Relaxed structures from a DFT study of interstitial H near the interface of HfO2 on Ge(001)

They can include metastable forms and reference structures, such as a clean host or a free molecule. Learned potentials proposed many of the starting structures, and made any amorphous part.

A periodic cell (Ge176H9Hf74O172, charge +1), relaxed in HSE06:
431
Lattice="11.3521 11.3521 0 -11.3521 11.3521 0 -0.0988 -0.4446 27.7928" pbc="T T T"
Ge -0.27 20.183 0.42
Ge 0.4 2.488 0.521
Ge 5.94 7.948 0.502
Ge -5.523 7.958 0.513
Ge -0.261 8.75 0.462
Ge 0.302 13.701 0.488
Ge -3.134 16.867 0.536
Ge -3.247 5.531 0.578
Ge -2.579 11.254 0.627
Ge -8.674 11.423 0.623
Ge 3.344 5.006 0.663
Ge 2.634 11.34 0.658
Ge 8.766 11.326 0.7
Ge -6.207 14.606 0.666
Ge 5.094 14.576 0.681
Ge 3.279 16.318 0.672
Ge -1.545 7.019 1.693
Ge -4.271 9.775 1.711
Ge 7.106 9.793 1.746
Ge -1.493 18.396 1.658
Ge 4.256 6.9 1.937
Ge -7.124 12.746 1.936
Ge 4.187 12.7 1.936
Ge 1.423 15.387 1.914
Ge 4.177 18.237 1.941
Ge 1.506 4.11 1.976
Ge 1.285 9.856 2.015
Ge 1.293 21.279 1.964
Ge -1.249 1.411 2.07
Ge -1.315 12.699 2.068
Ge 6.904 15.447 2.079
Ge -4.399 15.489 2.051
Ge -0.049 16.952 3.141
Ge -0.058 5.608 3.163
Ge -5.673 11.227 3.197
Ge 5.671 11.228 3.21
Ge -2.882 8.411 3.257
Ge 2.803 8.394 3.269
Ge -2.863 14.101 3.347
Ge -2.833 19.763 3.252
Ge 2.763 19.772 3.254
Ge 2.763 14.015 3.44
Ge 8.5 14.108 3.361
Ge -0.013 11.248 3.521
Ge -11.334 11.275 3.52
Ge -8.537 14.036 3.465
Ge -5.696 16.96 3.479
Ge 5.604 16.958 3.477
Ge -1.435 4.233 4.711
Ge 1.373 6.97 4.66
Ge -7.118 9.842 4.661
Ge 4.244 9.838 4.678
Ge -4.27 12.619 4.692
Ge 7.087 12.614 4.696
Ge -1.437 15.582 4.692
Ge 1.355 18.329 4.654
Ge -4.284 7.051 4.77
Ge 7.109 7.059 4.771
Ge -1.498 9.799 4.768
Ge -7.12 15.499 4.814
Ge 4.184 15.484 4.802
Ge -1.466 21.16 4.763
Ge -9.921 12.675 4.905
Ge 1.4 12.662 4.903
Ge 2.784 5.587 6.133
Ge -0.022 8.388 6.113
Ge -5.661 14.059 6.141
Ge 5.674 14.062 6.126
Ge 2.766 16.952 6.137
Ge -0.022 19.734 6.134
Ge -0.033 2.797 6.178
Ge -2.85 5.632 6.159
Ge -5.72 8.464 6.156
Ge 5.66 8.46 6.151
Ge -8.473 11.225 6.209
Ge 2.869 11.229 6.2
Ge 8.485 11.247 6.156
Ge -2.883 11.257 6.163
Ge -0.044 14.16 6.181
Ge -2.831 16.977 6.167
Ge -4.274 4.166 7.531
Ge -7.162 7.023 7.546
Ge 4.21 7.018 7.526
Ge 1.391 9.805 7.54
Ge -4.261 15.516 7.541
Ge -1.456 1.341 7.556
Ge 1.409 4.197 7.583
Ge -1.421 7.025 7.583
Ge -4.29 9.87 7.583
Ge 7.086 9.857 7.582
Ge -7.058 12.677 7.601
Ge -1.467 12.706 7.564
Ge 4.284 12.679 7.594
Ge 1.385 15.571 7.598
Ge -1.421 18.37 7.615
Ge 1.402 21.149 7.557
Ge -0.022 -0.108 8.945
Ge -5.716 5.596 8.931
Ge 5.633 5.585 8.928
Ge -0.02 11.258 8.937
Ge -2.838 2.792 8.97
Ge 2.851 2.772 8.973
Ge -0.003 5.607 8.981
Ge -8.562 8.409 9.02
Ge 2.796 8.407 8.968
Ge -2.825 8.487 8.98
Ge 8.517 8.467 9.016
Ge -5.661 11.27 9.033
Ge 5.702 11.265 9.001
Ge 2.844 14.142 8.965
Ge -2.843 14.15 9
Ge -0.011 16.968 9.048
Ge 1.407 1.324 10.309
Ge -4.275 7.037 10.294
Ge 7.047 7.015 10.325
Ge 4.235 9.832 10.328
Ge 1.401 12.697 10.306
Ge -1.382 4.186 10.386
Ge 4.237 4.214 10.425
Ge 1.375 7.021 10.416
Ge -7.122 9.843 10.383
Ge -4.228 12.713 10.408
Ge 7.125 12.712 10.377
Ge -1.408 15.54 10.448
Ge 4.233 15.574 10.424
Ge -1.403 9.89 10.453
Ge 9.95 9.877 10.474
Ge 1.36 18.397 10.501
Ge -2.8 5.701 11.693
Ge -5.685 8.407 11.744
Ge 5.588 8.374 11.741
Ge -8.556 11.286 11.744
Ge 2.844 11.301 11.678
Ge 0.039 2.71 11.767
Ge 2.737 5.588 11.85
Ge -5.665 14.117 11.794
Ge 0.033 14.054 11.809
Ge 5.705 14.121 11.765
Ge -2.857 17.041 11.769
Ge 0.026 8.455 11.89
Ge -2.762 11.39 11.874
Ge 8.563 11.377 11.854
Ge 2.777 16.962 11.889
Ge -0.013 19.837 11.998
Ge -4.068 4.127 13.045
Ge 7 9.923 13.018
Ge -4.293 9.947 13.078
Ge -7.168 12.734 13.137
Ge 4.224 12.718 13.112
Ge -4.107 15.449 13.139
Ge -7.114 7.035 13.234
Ge 4.152 6.987 13.248
Ge 1.51 9.933 13.182
Ge -1.335 1.408 13.335
Ge 1.33 4.16 13.272
Ge -1.412 7.017 13.292
Ge -9.873 9.961 13.338
Ge 1.338 15.519 13.281
Ge -1.306 12.721 13.412
Ge -1.512 18.398 13.379
Ge -5.391 5.685 14.272
Ge -5.522 16.965 14.339
Ge 5.484 11.15 14.448
Ge -2.282 3.331 14.532
Ge -0.542 5.102 14.506
Ge -3.083 8.397 14.494
Ge -5.837 11.216 14.452
Ge -0.541 16.469 14.511
Ge 2.663 2.587 14.646
Ge 8.037 8.386 14.552
Ge -8.11 8.818 14.612
Ge 3.118 8.77 14.616
Ge 2.67 13.887 14.583
Ge -2.261 14.673 14.59
O -4.469 7.225 14.681
O 6.679 7.184 14.696
Ge 0.336 11.387 14.748
Ge 0.276 0.221 14.801
O 4.33 10.007 15.255
O -6.984 10.097 15.251
O 1.645 12.555 15.324
O 1.515 1.407 15.46
H 6.289 11.837 15.562
H -5.041 11.92 15.561
H -0.079 5.357 15.926
H -0.096 16.736 15.947
O -5.368 5.216 15.976
O -0.274 10.438 16.039
O -7.813 14.176 16.131
O 3.433 14.193 16.119
O -5.562 16.594 16.076
O -2.793 3.044 16.191
O -8.674 8.368 16.155
O 2.465 8.479 16.197
O -3.218 8.809 16.222
O 7.515 8.952 16.157
O 10.869 11.036 16.248
O 2.986 5.586 16.331
O -2.71 14.47 16.288
O 3.138 16.984 16.412
O -2.798 5.935 16.706
O -2.973 17.413 16.674
Hf -4.656 7.111 16.823
Hf 6.479 7.198 16.881
O -0.039 7.796 17.028
O -6.178 8.211 17.09
H 0.17 13.862 17.185
O 4.783 8.014 17.332
Hf -3.897 4.191 17.436
Hf 1.869 6.848 17.413
O -9.223 10.66 17.406
O 4.268 11.997 17.367
O 0.107 12.935 17.442
Hf 3.976 4.368 17.546
O 2.039 10.734 17.544
O -6.991 11.949 17.491
O -3.276 11.914 17.459
O -5.571 14.445 17.537
O 5.711 14.401 17.48
Hf -3.861 15.654 17.483
Hf 2.095 18.334 17.525
O 0.429 19.447 17.512
O -1.684 20.26 17.539
Hf 3.992 9.836 17.588
O 8.086 11.883 17.561
Hf -8.88 12.643 17.647
Hf 2.42 12.709 17.557
Hf 3.959 15.688 17.589
Hf -7.264 9.763 17.763
O 0.304 5.584 17.938
Hf 0.327 9.627 17.87
O 5.996 10.368 17.932
O 0.262 17.084 17.872
Hf 0.168 21.382 17.946
Hf -3.234 9.868 18.045
Hf 6.178 12.502 18.021
Hf -1.447 18.317 18.002
O 2.179 3.292 18.127
Hf 8.029 9.879 18.099
O -5.141 10.37 18.137
Hf -5.118 12.54 18.072
O 2.089 14.681 18.09
Hf -1.465 6.644 18.225
O -5.497 5.682 18.341
O -5.438 17.007 18.433
O -3.603 7.741 18.523
O -1.357 10.796 18.496
Hf -1.704 12.863 18.454
O 0.421 1.054 18.568
Hf -1.707 1.512 18.624
O 7.576 7.809 18.551
O -8.463 8.332 18.813
O 1.903 8.363 18.841
O -0.955 3.411 18.92
O 2.864 5.674 18.867
O -3.384 14.053 18.945
O 7.901 14.065 18.914
O 2.793 16.947 18.942
O -3.053 5.227 18.976
O -0.926 14.79 18.954
O -2.883 16.668 19
O 9.818 10.803 19.128
O -1.153 8.465 19.15
Hf 0.84 15.725 19.248
Hf 0.847 4.187 19.302
O 3.931 9.941 19.628
O -8.472 12.492 19.744
O 2.637 12.543 19.684
O -10.332 10.113 19.826
O -7.082 10.134 19.801
Hf -4.544 6.474 19.927
O 5.614 12.277 19.902
O -7.119 15.054 19.895
O 4.202 15.079 19.882
O -1.147 18.497 19.931
O 0.651 10.41 19.992
O -5.428 12.345 20.011
Hf -4.511 17.856 19.966
O -3.325 10.165 20.087
O 7.525 10.295 20.083
O -1.088 5.881 20.179
Hf -2.371 15.276 20.422
Hf -2.334 3.984 20.476
O -1.216 12.614 20.492
O -5.284 8.207 20.588
O 5.941 8.186 20.596
Hf -1.381 9.845 20.629
Hf -10.305 12.08 20.586
O -1.684 1.585 20.654
Hf 2.373 9.09 20.733
Hf -8.669 9.154 20.722
O 1.091 2.747 20.846
Hf 3.426 5.409 20.824
Hf 5.617 10.262 20.775
O 1.12 14.379 20.776
Hf -5.285 10.307 20.892
Hf -6.925 13.376 20.914
Hf 4.301 13.413 20.904
Hf 3.367 16.776 20.881
O 1.289 5.314 20.989
Hf 1.111 12.328 21.034
O 1.217 16.994 20.956
Hf 9.186 10.712 21.156
O -3.543 5.435 21.339
O 3.28 7.343 21.326
O -3.591 16.653 21.306
O -6.011 5.762 21.438
O 3.373 18.692 21.383
O 5.345 5.806 21.489
O -0.922 16.041 21.539
Hf -0.411 18.251 21.715
O -1.922 8.282 21.875
O -1.97 20.275 21.943
O -0.942 3.971 22.004
Hf -0.482 6.569 21.97
O 0.723 8.268 21.959
O -9.304 10.877 21.997
O -3.402 3.097 22.118
O 4.061 9.524 22.095
O 1.867 10.728 22.137
O -3.08 14.311 22.124
O 0.901 19.751 22.08
O -0.418 -0.016 22.155
O -7.167 9.532 22.194
O -0.712 10.838 22.338
O 2.904 12.992 22.275
Hf 5.078 7.725 22.424
Hf -6.203 7.752 22.428
O -3.432 11.473 22.393
O -6.014 11.706 22.397
O 5.239 11.72 22.359
O 8.165 11.715 22.544
Hf -1.936 12.651 22.48
O -8.168 13.17 22.514
O -5.941 14.438 22.483
O 5.117 14.499 22.542
O 2.791 15.771 22.536
Hf 1.064 3.841 22.616
O 3.092 4.411 22.557
Hf 0.733 15.397 22.551
Hf -4.7 4.512 22.753
O -4.652 9.236 22.797
O 6.617 9.333 22.758
Hf -4.57 15.823 22.843
Hf -1.757 2.037 22.871
O 0.222 13.303 22.876
O -1.88 18.041 23.106
O 6.787 6.743 23.348
Hf 0.564 21.282 23.336
O -4.65 6.684 23.383
Hf 3.458 11.219 23.427
Hf -7.775 11.253 23.375
O 0.264 2.153 23.535
O 0.69 5.697 23.498
O -1.859 6.352 23.471
Hf 0.538 9.669 23.496
Hf 8.328 8.332 23.608
Hf -3.006 8.156 23.678
O 0.381 17.156 23.652
Hf 6.619 11.192 23.91
Hf -4.678 11.198 23.998
Hf -7.443 14.57 23.953
Hf 3.602 14.605 23.971
O -6.799 7.501 24.349
O 2.399 9.665 24.311
O -8.996 9.844 24.309
O 4.645 7.469 24.388
O -1.046 20.493 24.394
O -2.003 3.419 24.494
O -1.06 8.922 24.504
O -1.141 14.908 24.504
O -1.722 12.422 24.557
O 1.593 15.025 24.568
O -3.491 15.819 24.594
O -6.088 16.041 24.593
O 1.937 3.693 24.658
O -4.179 4.603 24.733
O 4.855 10.473 24.738
O 9.317 12.367 24.696
O 2.737 12.761 24.743
O -6.437 10.467 24.766
O -4.311 13.008 24.837
O 4.611 16.085 24.814
Hf -1.651 16.929 24.756
O -3.326 9.931 24.871
O 7.931 9.961 24.928
O -8.209 12.775 24.935
O 6.664 12.946 24.949
Hf 0.597 13.177 24.915
O 0.32 11.118 25.017
O -11.062 11.253 25.095
Hf -2.155 5.366 25.179
Hf 1.143 1.735 25.301
Hf -5.395 6.282 25.304
Hf 6.221 6.387 25.295
O -3.125 18.386 25.363
Hf 1.385 5.654 25.461
O -3.356 7.029 25.496
Hf -2.714 14.01 25.541
Hf 1.433 17.079 25.492
Hf 3.628 8.786 25.64
Hf -7.744 8.869 25.596
Hf -1.593 10.607 25.61
Hf 9.738 10.642 25.604
O 2.172 7.416 25.743
Hf 8.236 13.687 25.797
O 2.175 18.842 25.775
O -0.43 5.668 26.14
O -0.345 17.215 26.233
O -0.171 2.491 26.686
O -6.186 7.803 26.678
O 5.312 7.829 26.657
O -0.424 13.578 26.663
O 2.62 4.867 26.879
O -2.767 11.771 26.945
O 2.514 16.157 26.898
H 0.337 19.426 26.906
O -2.831 4.109 26.989
H 0.376 7.902 26.989
H -5.852 13.781 27.042
O 8.508 11.93 27.057
H 5.481 13.759 27.061
O -2.727 15.309 27.094
O -8.032 9.943 27.261
O 3.296 9.861 27.291
O -4.718 6.046 27.646
O -1.439 9.666 27.58
O 9.862 9.766 27.587
O -9.806 12.243 27.598
O -4.567 17.428 27.563
O 1.429 12.087 27.7

A periodic cell (Ge176H9Hf74O172, net moment 1 μB), relaxed in HSE06:
431
Lattice="11.3521 11.3521 0 -11.3521 11.3521 0 -0.0988 -0.4446 27.7928" pbc="T T T"
Ge -0.312 20.191 0.403
Ge 0.42 2.481 0.528
Ge -5.544 7.942 0.532
Ge 5.936 7.941 0.493
Ge -0.264 8.738 0.46
Ge 0.286 13.664 0.472
Ge -3.145 16.842 0.52
Ge -3.264 5.518 0.61
Ge -2.581 11.236 0.607
Ge -8.68 11.384 0.62
Ge 3.355 4.996 0.675
Ge 2.638 11.313 0.658
Ge 8.72 11.36 0.694
Ge -6.212 14.587 0.674
Ge 5.08 14.567 0.688
Ge 3.255 16.299 0.678
Ge -1.514 18.386 1.645
Ge -1.553 7.012 1.697
Ge -4.279 9.763 1.704
Ge 7.088 9.794 1.746
Ge 4.257 6.893 1.943
Ge -7.139 12.724 1.932
Ge 4.174 12.688 1.94
Ge 1.398 15.361 1.908
Ge 4.151 18.222 1.949
Ge 1.512 4.103 1.985
Ge 1.283 9.836 2.016
Ge 1.264 21.265 1.957
Ge -1.264 1.42 2.059
Ge -1.331 12.681 2.063
Ge 6.88 15.436 2.099
Ge -4.407 15.478 2.054
Ge -0.068 16.94 3.131
Ge -0.068 5.596 3.164
Ge -5.684 11.213 3.193
Ge 5.652 11.217 3.218
Ge -2.85 19.756 3.247
Ge -2.894 8.402 3.259
Ge 2.791 8.377 3.276
Ge -2.876 14.085 3.346
Ge 2.734 19.762 3.252
Ge 2.742 13.999 3.441
Ge 8.487 14.104 3.366
Ge -0.024 11.231 3.515
Ge -8.54 14.021 3.47
Ge -5.702 16.95 3.487
Ge 5.578 16.949 3.489
Ge -0.006 22.624 3.51
Ge -1.453 4.23 4.714
Ge 1.354 6.959 4.666
Ge -7.137 9.832 4.656
Ge 4.22 9.83 4.685
Ge -4.287 12.606 4.692
Ge 7.07 12.609 4.696
Ge -1.455 15.572 4.689
Ge 1.332 18.317 4.651
Ge -4.302 7.044 4.772
Ge 7.096 7.055 4.777
Ge -1.511 9.786 4.769
Ge 9.865 9.805 4.76
Ge -7.131 15.488 4.821
Ge 4.159 15.471 4.808
Ge 1.381 12.647 4.905
Ge -9.939 12.666 4.903
Ge 2.763 5.576 6.135
Ge -0.045 8.373 6.123
Ge -5.675 14.046 6.148
Ge 5.657 14.054 6.13
Ge 2.742 16.944 6.137
Ge -0.04 19.729 6.129
Ge -0.054 2.79 6.175
Ge -2.87 5.625 6.165
Ge -5.741 8.457 6.155
Ge 5.635 8.454 6.154
Ge -8.487 11.218 6.209
Ge -2.901 11.243 6.162
Ge 2.845 11.218 6.212
Ge 8.461 11.244 6.155
Ge -0.064 14.149 6.179
Ge -2.846 16.967 6.17
Ge -4.296 4.161 7.539
Ge 4.185 7.008 7.528
Ge -4.28 15.507 7.546
Ge 4.169 18.367 7.544
Ge -1.478 1.338 7.555
Ge 1.38 4.194 7.582
Ge -1.449 7.015 7.6
Ge 1.363 9.794 7.551
Ge -4.309 9.858 7.584
Ge 7.049 9.866 7.579
Ge -7.07 12.666 7.613
Ge -1.49 12.696 7.561
Ge 4.263 12.676 7.599
Ge 1.362 15.565 7.598
Ge -1.44 18.369 7.613
Ge 1.387 21.141 7.554
Ge -0.042 -0.112 8.935
Ge -5.746 5.588 8.936
Ge 5.61 5.578 8.928
Ge -0.057 11.247 8.942
Ge -2.857 2.788 8.978
Ge 2.826 2.772 8.962
Ge -0.03 5.595 8.999
Ge -8.578 8.403 9.02
Ge 2.769 8.395 8.977
Ge -2.864 8.47 8.998
Ge 8.484 8.477 8.992
Ge -5.669 11.254 9.049
Ge 5.672 11.269 9.021
Ge -2.861 14.137 9.002
Ge 2.825 14.142 8.964
Ge -0.027 16.969 9.046
Ge 1.387 1.325 10.295
Ge -4.324 7.027 10.32
Ge 7.016 7.034 10.303
Ge 4.193 9.827 10.343
Ge 1.379 12.691 10.288
Ge -1.408 4.177 10.413
Ge 4.21 4.203 10.421
Ge 1.358 7.009 10.435
Ge -7.136 9.827 10.396
Ge 9.915 9.878 10.449
Ge -4.229 12.698 10.43
Ge 7.1 12.722 10.392
Ge -1.438 15.544 10.436
Ge 4.202 15.579 10.435
Ge -1.434 9.867 10.464
Ge 1.348 18.393 10.502
Ge -2.846 5.689 11.714
Ge 5.564 8.381 11.745
Ge -8.572 11.295 11.724
Ge 2.772 11.287 11.694
Ge -2.889 17.066 11.734
Ge 0.037 2.698 11.78
Ge -5.743 8.375 11.796
Ge -5.695 14.103 11.783
Ge 0.03 14.071 11.774
Ge 5.665 14.122 11.78
Ge 2.737 5.591 11.869
Ge 0.002 8.454 11.911
Ge -2.783 11.348 11.915
Ge 8.551 11.378 11.85
Ge 2.748 16.96 11.916
Ge -0.056 19.837 11.96
Ge 6.98 9.932 13.012
Ge -4.126 4.135 13.084
Ge -4.34 9.909 13.119
Ge -7.17 12.702 13.144
Ge 4.143 12.729 13.09
Ge -4.164 15.486 13.073
Ge -1.337 1.391 13.35
Ge 1.349 4.137 13.285
Ge -7.194 7.032 13.327
Ge -1.443 7.011 13.293
Ge 4.119 7.028 13.274
Ge -9.924 9.97 13.266
Ge 1.369 10.013 13.254
Ge 1.296 15.511 13.284
Ge -1.281 12.743 13.371
Ge -1.52 18.386 13.352
Ge -5.441 5.695 14.341
Ge 5.805 5.63 14.361
Ge 5.464 11.203 14.404
Ge -2.285 3.332 14.502
Ge -0.542 5.092 14.472
Ge -3.096 8.386 14.535
Ge 8.054 8.384 14.51
Ge -5.954 11.105 14.49
Ge -2.335 14.682 14.493
Ge -0.591 16.454 14.513
Ge 3.051 8.856 14.626
Ge 2.729 13.998 14.617
Ge 2.689 2.556 14.672
O -4.497 7.233 14.744
O 6.703 7.179 14.7
Ge -8.33 8.781 14.66
Ge 0.3 0.205 14.808
O -7.197 10.064 15.246
O 4.327 10.052 15.242
Ge 0.101 12.048 15.354
O 1.552 1.373 15.474
H 6.272 11.901 15.507
H -5.186 11.764 15.641
O 1.816 12.718 15.566
O 3.838 14.637 15.754
H -0.096 5.327 15.899
O 0.089 10.395 15.858
H -0.141 16.728 15.942
O 2.058 19.639 15.995
O -5.359 5.251 16.059
O 7.593 8.95 16.132
O -3.033 14.511 16.08
O -5.539 16.602 16.099
O -2.728 3.073 16.188
O 2.534 8.48 16.237
O -7.764 14.113 16.159
O 3.046 5.546 16.323
O -3.175 8.836 16.26
O 10.975 10.998 16.28
O 3.316 17.259 16.436
O -0.61 13.104 16.547
O -2.779 5.977 16.688
O -2.926 17.424 16.691
Hf -4.676 7.182 16.89
Hf 6.583 7.189 16.884
O 0.046 7.755 16.952
O -6.132 8.414 17.076
O 4.884 8.027 17.326
Hf -3.824 4.216 17.419
Hf 1.936 6.818 17.396
O 4.371 12.108 17.408
Hf 4.109 15.81 17.436
O -1.535 20.214 17.422
Hf 4.159 9.851 17.532
O -9.065 10.638 17.524
O -3.226 11.845 17.484
O 8.221 11.894 17.543
O 5.827 14.436 17.511
Hf -3.838 15.664 17.479
Hf 4.018 4.335 17.564
O 2.179 10.698 17.604
O -6.842 11.967 17.647
O -5.554 14.466 17.64
Hf 2.126 18.422 17.626
Hf -8.786 12.628 17.705
Hf 0.45 9.592 17.78
O 6.122 10.424 17.83
Hf 2.544 12.64 17.84
O 0.325 17.104 17.81
O 0.365 5.551 17.879
O 2.274 14.655 17.891
Hf 8.17 9.868 18.023
Hf 0.287 21.386 18.025
Hf -1.403 6.614 18.135
Hf -7.076 9.877 18.071
Hf -3.023 9.854 18.133
Hf 6.321 12.547 18.055
Hf -1.403 18.311 18.118
O 2.238 3.276 18.151
Hf -4.952 12.606 18.198
O -1.159 10.832 18.267
Hf -1.513 12.871 18.282
O 0.508 19.441 18.299
O -5.476 5.782 18.376
O -3.598 7.761 18.549
O 7.71 7.825 18.547
O -5.329 17.049 18.462
O 0.505 1.043 18.582
Hf -1.596 1.509 18.613
O -4.973 10.375 18.586
H 0.645 12.606 18.835
O -3.276 14.02 18.838
O -0.878 3.418 18.912
O 2.914 5.643 18.874
O 1.916 8.286 18.856
O -8.28 8.385 18.856
O -1.218 8.506 18.932
O 7.995 14.053 18.909
O -0.809 14.791 18.865
O 2.855 16.899 18.897
O -3.012 5.232 18.972
O -2.771 16.612 18.992
O 9.91 10.768 19.117
Hf 0.978 15.652 19.076
Hf 0.92 4.224 19.312
O 4.043 9.884 19.577
O -8.436 12.498 19.796
O -10.246 10.186 19.915
O 5.742 12.266 19.918
O 2.853 12.47 19.851
O 4.304 15.055 19.931
Hf -4.479 6.512 19.974
O 0.705 10.293 19.959
O 7.597 10.275 20.015
O -7.087 15.026 19.964
Hf -4.362 17.86 19.986
O -0.994 5.911 20.103
O -7.011 10.198 20.089
O -5.269 12.45 20.139
O -1.328 18.458 20.073
O -2.999 10.157 20.181
Hf -2.26 3.994 20.446
Hf -2.261 15.17 20.392
O -1.198 12.795 20.505
O 6.028 8.174 20.592
O -1.571 1.584 20.651
O -5.187 8.255 20.652
Hf 2.443 9.108 20.682
Hf -1.156 9.516 20.713
Hf -10.277 12.108 20.659
O 1.261 14.383 20.689
Hf 3.498 5.403 20.844
Hf -8.651 9.151 20.844
Hf 5.699 10.255 20.768
Hf 3.443 16.731 20.848
O 1.126 2.782 20.857
Hf -4.989 10.376 20.893
Hf 1.018 12.347 20.87
O 1.253 16.948 20.875
O 1.363 5.324 21.007
Hf -6.893 13.331 20.972
Hf 4.45 13.416 20.984
Hf 9.211 10.724 21.145
O -3.427 5.466 21.35
O 3.306 7.353 21.337
O -3.535 16.547 21.271
O 3.453 18.659 21.309
O -5.927 5.765 21.437
O 5.412 5.809 21.489
O -0.881 15.975 21.57
Hf -0.329 18.175 21.715
O 0.582 8.314 21.843
O -1.974 8.085 21.882
O -0.872 4.109 21.995
Hf -0.508 6.439 22
O -1.946 20.351 22.013
O -3.31 3.109 22.088
O 4.093 9.547 22.056
O 1.856 10.796 22.094
O -9.328 10.908 22.094
O -3.068 14.26 22.117
O 0.921 19.746 22.12
O -0.434 0.014 22.223
O -0.757 10.792 22.275
O -3.551 11.458 22.338
O 5.277 11.721 22.344
Hf 5.122 7.734 22.401
O -6.066 11.606 22.425
Hf -1.97 12.575 22.402
O 3.063 13.101 22.398
Hf -6.191 7.764 22.456
O -7.381 9.383 22.492
O 8.15 11.739 22.488
O -5.913 14.398 22.538
Hf 0.827 15.354 22.473
Hf 1.139 3.859 22.625
O 3.157 4.441 22.599
O -8.167 13.187 22.567
O 5.234 14.549 22.6
O 2.871 15.813 22.552
O 6.639 9.348 22.737
Hf -4.603 4.538 22.755
O 0.24 13.285 22.798
Hf -4.52 15.78 22.817
Hf -1.728 2.016 22.882
O -4.646 9.209 22.858
O -1.819 18.055 23.095
O 6.836 6.75 23.332
O -4.635 6.638 23.438
Hf 3.462 11.246 23.394
Hf 0.537 21.281 23.39
O 0.275 2.193 23.534
O 0.757 5.725 23.512
Hf 0.567 9.691 23.472
Hf -7.8 11.245 23.451
O -1.838 6.29 23.558
Hf 8.363 8.327 23.62
O 0.426 17.103 23.608
Hf -3.003 8.089 23.746
Hf 6.634 11.198 23.898
Hf -4.707 11.157 24.034
Hf -7.403 14.574 23.998
Hf 3.634 14.564 23.981
O 2.421 9.636 24.247
O -6.776 7.444 24.385
O 4.686 7.484 24.367
O -1.979 3.413 24.506
O -1.042 8.917 24.464
O -9.082 9.919 24.462
O -1.743 12.38 24.494
O -1.093 14.855 24.541
O 1.621 14.997 24.525
O -1.051 20.499 24.47
O -3.438 15.767 24.555
O -6.045 16.043 24.624
O 1.964 3.704 24.67
O 4.856 10.477 24.71
O 9.18 12.377 24.671
Hf -1.615 16.885 24.712
O -4.161 4.519 24.785
O -6.444 10.459 24.843
O 2.703 12.727 24.777
O -3.314 9.901 24.886
O 7.907 9.945 24.933
O -4.32 12.97 24.853
O 6.548 12.959 24.922
Hf 0.583 13.187 24.855
O 4.599 16.053 24.926
O 0.323 11.111 24.963
O -8.19 12.797 24.998
O 0.2 -0.021 25.103
Hf 1.157 1.761 25.312
Hf -2.123 5.337 25.265
Hf 6.245 6.393 25.278
Hf -5.425 6.219 25.352
O -3.088 18.338 25.355
Hf 1.427 5.665 25.475
O -3.338 6.991 25.55
Hf -2.702 13.969 25.528
Hf 1.457 17.04 25.458
Hf -7.752 8.841 25.59
Hf 3.661 8.803 25.612
Hf -1.58 10.599 25.587
Hf 9.688 10.68 25.621
O 2.211 7.428 25.747
Hf 8.111 13.752 25.74
O 2.176 18.808 25.746
O -0.383 5.664 26.175
O -0.326 17.19 26.189
O 5.327 7.835 26.646
O -0.439 13.503 26.641
O -0.1 2.549 26.703
O -6.202 7.769 26.697
O 2.669 4.874 26.881
O -2.758 11.755 26.926
O 2.467 16.122 26.915
H 0.273 19.426 26.879
O -2.831 4.084 27.031
H 0.379 7.891 26.991
O 8.45 11.963 27.049
H -5.857 13.77 27.049
H 5.48 13.753 27.071
O -2.751 15.262 27.093
O -8.021 9.865 27.304
O 3.307 9.863 27.272
O -1.434 9.653 27.567
O 9.822 9.791 27.593
O -9.815 12.207 27.599
O -4.571 17.42 27.555
O -4.74 6.019 27.673
O 1.407 12.037 27.72
